First-principles data

* Ti5Sr5O13 (#2): r2SCAN, for the best-conducting or the mean polarisation (remark: above a zero of ε1 at 1.27 eV that is too damped to count) lowest plasmon energy ħω_p (highest-conductivity or averaged polarization) 13.07 eV
* Nb4Co2N (Fd-3m): r2SCAN, for the best-conducting or the mean polarisation lowest plasmon energy ħω_p (highest-conductivity or averaged polarization) 20.54 eV
* BiNd2O2 (#139), wavelength: 633, thickness: 10: PBEsol, for the best-conducting or the mean polarisation lowest plasmon energy ħω_p (highest-conductivity or averaged polarization) 1.97 eV
* GaSc3N2 (#194): r2SCAN, for the best-conducting or the mean polarisation (remark: above a zero of ε1 at 1.09 eV that is too damped to count) lowest plasmon energy ħω_p (highest-conductivity or averaged polarization) 13.50 eV
* ScRe2 (P63/mmc): r2SCAN, for the best-conducting or the mean polarisation (remark: above a zero of ε1 at 1.05 eV that is too damped to count) lowest plasmon energy ħω_p (highest-conductivity or averaged polarization) 17.60 eV
* Al2Zr4S (#38): r2SCAN+rVV10, for the best-conducting or the mean polarisation (remark: above a zero of ε1 at 4.70 eV that is too damped to count) lowest plasmon energy ħω_p (highest-conductivity or averaged polarization) 17.18 eV
* Ca2Au10Bi3 (R3m): r2SCAN+rVV10, for the best-conducting or the mean polarisation (remark: above a zero of ε1 at 0.75 eV that is too damped to count) lowest plasmon energy ħω_p (highest-conductivity or averaged polarization) 11.21 eV
* Cu9Ni2Y3 (#71): r2SCAN, for the best-conducting or the mean polarisation (remark: above a zero of ε1 at 7.83 eV that is too damped to count) lowest plasmon energy ħω_p (highest-conductivity or averaged polarization) 12.66 eV
* Ni2LaCa (#38): r2SCAN, for the best-conducting or the mean polarisation lowest plasmon energy ħω_p (highest-conductivity or averaged polarization) 10.19 eV
* Pd4Ca3Ge4 (#71): r2SCAN, for the best-conducting or the mean polarisation (remark: above a zero of ε1 at 1.81 eV that is too damped to count) lowest plasmon energy ħω_p (highest-conductivity or averaged polarization) 13.73 eV
* CuPdHf4 (#123): r2SCAN, for the best-conducting or the mean polarisation (remark: above a zero of ε1 at 0.80 eV that is too damped to count) lowest plasmon energy ħω_p (highest-conductivity or averaged polarization) 16.07 eV
* Sr2Li2Ge3 (#63), wavelength: 633, thickness: 10: PBEsol, for the best-conducting or the mean polarisation (remark: above a zero of ε1 at 1.06 eV that is too damped to count) lowest plasmon energy ħω_p (highest-conductivity or averaged polarization) 12.51 eV
* Ga2Rb3As2 (#71), wavelength: 1550, thickness: 10: r2SCAN, for the best-conducting or the mean polarisation lowest plasmon energy ħω_p (highest-conductivity or averaged polarization) 0.79 eV, photon energy at which the interband ε_2 reaches 1 for the best-conducting or the mean polarization 1.84 eV
* Pd6HfSc (#194): r2SCAN, for the best-conducting or the mean polarisation (remark: above a zero of ε1 at 1.06 eV that is too damped to count) lowest plasmon energy ħω_p (highest-conductivity or averaged polarization) 9.35 eV
* SnNi2Dy2 (#127): r2SCAN, for the best-conducting or the mean polarisation (remark: above a zero of ε1 at 4.44 eV that is too damped to count) lowest plasmon energy ħω_p (highest-conductivity or averaged polarization) 14.97 eV
* Zn2MgSb2 (#164): r2SCAN, for the best-conducting or the mean polarisation (remark: above a zero of ε1 at 0.48 eV that is too damped to count) lowest plasmon energy ħω_p (highest-conductivity or averaged polarization) 13.91 eV